Computed values

We ran HSEsol on Zn16Be16Te31S (Imm2) and found that its computed Eg is 2.43 eV. We ran the study of adsorption in HSE06+D4 (starting from r2SCAN's structures) on a spinel trinickel tetrasulfide(100) slab and found that its ΔE_H* (HSE06+D4) is -0.59 eV, its CO adsorption energy (HSE06+D4) is -0.23 eV and its HSE06-D4 adsorption energy of H relative to that of CO is -0.36 eV. When tetragonal Ti₄Fe₄Si₇ (I4/mmm) is calculated with r²SCAN, the magnetization M is 0.00 μB per atom. When copper in an interstitial position in tetragonal Ca₄Bi₂O (I4/mmm) is calculated with r2SCAN+rVV10, against HSE06's band edges, the depth of the donor charge transition level from the CBM is 0.05 eV, the acceptor charge transition level referenced to the VBM is 1.38 eV and the deepest defect transition level, from the nearer of the VBM and CBM is 0.05 eV.